Simulation summary

We ran DFT-LDA on Ge6Ta2W (C222, #21) and found that its electronic density of states near the Fermi level (within about 0.2 eV) is 0.285 states/eV per atom.
When AlCuY2 (Fm-3m, #225) is calculated with WC, the electronic density of states near the Fermi level (within about 0.2 eV) is 0.898 states/eV per atom and the mean Fermi velocity ⟨v_F⟩ is 2.475 10⁵ m/s.
We ran HSE on AlCuRhTi (F-43m, #216) and found that its electronic density of states near the Fermi level (within about 0.2 eV) is 0.604 states/eV per atom, its mean Fermi velocity ⟨v_F⟩ is 3.913 10⁵ m/s, its G_VRH is 59.91 GPa, its isotropic Young's modulus in the Voigt–Reuss–Hill (VRH) scheme is 161.4 GPa, its C11 is 216.9 GPa and its C12 is 155.7 GPa.
When ordered Sn0.25Si0.75 (Pmma, #51) (-3% strain along [001], no Poisson relaxation) is calculated with HSE, the electronic density of states near the Fermi level (within about 0.2 eV) is 0.062 states/eV per atom.
We ran GGA-PBEsol on L10 AuCu (P4/mmm, #123) (under uniaxial strain of -1.6% in the [001] direction) and found that its electronic density of states near the Fermi level (within about 0.2 eV) is 0.296 states/eV per atom.
We ran r2SCAN+rVV10 on Al3CuNi2 (Cmmm, #65) (P = 5 GPa) and found that its electronic density of states near the Fermi level (within about 0.2 eV) is 0.250 states/eV per atom.
When Nb2Pb (I4/mmm, #139) is calculated with GGA-PBEsol, the electronic density of states near the Fermi level (within about 0.2 eV) is 0.470 states/eV per atom, the mean Fermi velocity ⟨v_F⟩ is 4.508 10⁵ m/s, the G_VRH is 78.29 GPa, the isotropic Young's modulus in the Voigt–Reuss–Hill (VRH) scheme is 200.6 GPa, the C11 is 239.2 GPa and the C12 is 121.7 GPa.
When PtSeTe (P-3m1, #164) (under uniaxial strain of -2.25% in the [1-100] direction) is calculated with vdW-DF-cx, the electronic density of states near the Fermi level (within about 0.2 eV) is 0.412 states/eV per atom.
We ran WC on CaCu (Cmcm, #63) and found that its electronic density of states near the Fermi level (within about 0.2 eV) is 0.538 states/eV per atom and its mean Fermi velocity ⟨v_F⟩ is 5.553 10⁵ m/s.
When O2Pb (I4_1/amd, #141) ((100) biaxial strain, ε_∥ = +3%, ε_⊥ = 0) is calculated with GGA-PBEsol, the electronic density of states near the Fermi level (within about 0.2 eV) is 0.739 states/eV per atom, the strain energy per atom is 20.33 meV atom⁻¹ and the average in-plane normal stress (+ tensile, − compressive) is 6.154 GPa.
When gamma-AlTi is calculated with GAM, the electronic density of states near the Fermi level (within about 0.2 eV) is 0.920 states/eV per atom and the mean Fermi velocity ⟨v_F⟩ is 3.624 10⁵ m/s.
We ran vdW-DF-cx on Al3SnZn2 (P4/mmm, #123) and found that its electronic density of states near the Fermi level (within about 0.2 eV) is 0.431 states/eV per atom.
When C4MoSi2Ti (P3m1, #156) (P = 8 GPa) is calculated with GGA-PBEsol, the electronic density of states near the Fermi level (within about 0.2 eV) is 0.271 states/eV per atom.
When Ti4GePN2 (P-6m2) is calculated with r2SCAN+rVV10, the electronic density of states near the Fermi level (within about 0.2 eV) is 0.419 states/eV per atom.
We ran HSE on B2 CoGa (Pm-3m) (at 3 GPa) and found that its electronic density of states near the Fermi level (within about 0.2 eV) is 0.267 states/eV per atom and its mean Fermi velocity ⟨v_F⟩ is 6.169 10⁵ m/s.
When AgPt4 (I4/m, #87) is calculated with LDA (VWN), the electronic density of states near the Fermi level (within about 0.2 eV) is 1.231 states/eV per atom.
When Al4Ni3Rh (Im-3m, #229) is calculated with rMS-RPBEl, the electronic density of states near the Fermi level (within about 0.2 eV) is 0.552 states/eV per atom.
We ran DFT-LDA on MoSi2-type Au2Al (I4/mmm) (-1% biaxial strain in the (001) plane) and found that its electronic density of states near the Fermi level (within about 0.2 eV) is 0.223 states/eV per atom, its mean Fermi velocity ⟨v_F⟩ is 11.91 10⁵ m/s, its strain energy per atom is 1.649 meV atom⁻¹ and its average in-plane normal stress (+ tensile, − compressive) is -1.595 GPa.
When In3GaNAs3 (Amm2) is calculated with GGA-PBEsol, the electronic density of states near the Fermi level (within about 0.2 eV) is 0.209 states/eV per atom.
When Co2Ge2Si (P-3m1, #164) is calculated with HSE, the electronic density of states near the Fermi level (within about 0.2 eV) is 0.261 states/eV per atom.
When Hf2TaCN2 (I4/mmm) is calculated with optB88-vdW, the electronic density of states near the Fermi level (within about 0.2 eV) is 0.267 states/eV per atom.
We ran r2SCAN+rVV10 on Pd3In (P63/mmc) and found that its electronic density of states near the Fermi level (within about 0.2 eV) is 0.677 states/eV per atom.
When ordered MnIn0.5Ga0.5 (P4/mmm, #123) is calculated with MS2, the electronic density of states near the Fermi level (within about 0.2 eV) is 0.405 states/eV per atom, the mean Fermi velocity ⟨v_F⟩ is 4.954 10⁵ m/s, the spin polarization near E_F is -26.41 % and the maximum site-projected spin moment is 2.675 μ_B.
We ran r²SCAN on Ni2SbSn (P-6m2, #187) ((0001)-plane biaxial strain: +1.2%) and found that its electronic density of states near the Fermi level (within about 0.2 eV) is 0.478 states/eV per atom, its mean Fermi velocity ⟨v_F⟩ is 6.809 10⁵ m/s, its Drude plasma energy ħω_p averaged over directions is 6.378 eV, its unscreened plasma energy in the basal plane is 7.057 eV, its unscreened plasma frequency along c is 4.734 eV and its directionally averaged resistivity–mean free path product is 9.735 10⁻¹⁶ Ω m².